First-principles data

With AM05, we obtain for Ge_Si (6-fold site) in ZrNi6Si4 (P-6m2, #187) (25% Ge doping) (remark: doubtful: the average over energy may be far from the value at the Fermi level itself, and can even change the other way) an electronic density of states near the Fermi level (within about 0.4 eV) of 0.511 states/eV per atom.

Calculations on a (100) film of MgRh2Zn2 (about 14 Å thick (on the ordered crystal's own axes), with In for the outermost Zn) with vdW-DF3-opt1 yield an electronic density of states near the Fermi level (within about 0.2 eV) of 0.401 states/eV per atom.

With r2SCAN+rVV10, we obtain for S_N (site 1 of 3) in SrMg2CrN4 (Pmn21, #31) (1 of 16 replaced) an energy of substitution of -0.57 eV.

Calculations on a neutral Li-on-Ti antisite in LiTiNO (Pmmn) (32-atom cell) with hybrid DFT (HSE06) (remark: doubtful: a missing or small moment may come from starting with too little spin, or none) yield a calculated maximum gap around the Fermi energy of 2.069 eV, a total magnetization of the cell of 0.000 μ_B and a maximum spin magnetic moment on a single atom of 0.000 μ_B.

With HSE06+D3(BJ), we obtain for Cu_i^× in ordered MoS1.5Se0.5 (Pmc21, #26) (pure-element reservoirs, 24-atom supercell) (remark: doubtful: it includes the strain energy of another functional's geometry) a defect formation enthalpy ΔH_f of 1.08 eV.

Calculations on S_Se (3-fold site) in Cr4SbSe8 (R-3m, #166) (1 of 16 replaced) with PBEsol+DMFT yield a largest paramagnetic-state d-shell local moment at long times of 3.348 μ_B and a largest unscreened (instantaneous) d-shell local moment of 3.570 μ_B.

With DFT (PBEsol), we obtain for a Fe3PtNi2(1 0 0) slab (Pmma, #51) (3.6 Å thick layer) a work function φ of 4.84 eV.

Calculations on Mn_Ru in Ru3Pt (P63/mmc, #194) (16.7% Mn doping) with DFT (PBEsol) yield an electronic density of states near the Fermi level (within about 0.4 eV) of 1.014 states/eV per atom, an electron spin polarization in an energy window around E_F of 19.80 %, a total magnetization of the cell of 1.826 μ_B and a maximum spin magnetic moment on a single atom of 2.473 μ_B.

Calculations on SrCaAl4Po8 (P422, #89) with TASK yield an electron band mass of 0.29 m_e.

With hybrid DFT (HSE06), we obtain for MoCo2Ni (Fmmm, #69) a bulk modulus of 285 GPa.

With DFT (PBEsol), we obtain for V_S^× (site 2 of 6) in MgHgZn4S6 (P3m1, #156) (36 atoms/cell) a calculated maximum gap around the Fermi energy of 1.098 eV and a calculated highest occupied to lowest unoccupied eigenvalue gap of 1.098 eV.

With DFT (PBEsol), we obtain for MgLa2FeSeS5 (P1) a cell volume per atom of 20.2 Å3/atom.